Crystal & Space group & Functional & net spin moment [μ_B/atom] \\
\hline
rhombohedral ScSbSe$_{3}$ & No. 160 & r2SCAN+rVV10 & 0.00 \\